Compound, Space group, System, Functional, Remark, ²⁷Al Fermi contact coupling A_iso [MHz], Axial part b of the aluminum-27 hyperfine interaction (A∥ = A_iso + 2b) [MHz]
sapphire (aluminum(III) oxide), -, "Sb_Al center, charge -1, spin 1/2, about C3 symmetry, nucleus: Al with 6 O at 1.88 to 2.00 Å, 3.17 Å from the atom with the most spin", DD-PBE0 on HSE06 geometries, the isotropic part lacks core polarization, -5.61, 1.77
wurtzite aluminium nitride, "P63mc, #186", "P_Al center, charge +1, spin 1/2, about Cs symmetry, nucleus: Al with 4 N at 1.87 to 1.98 Å, 2.86 Å from the atom with the most spin, mean of 2 alike", r2SCAN on HSE06 geometries, this charge is never the stable one; the isotropic part lacks core polarization, -9.74, 2.61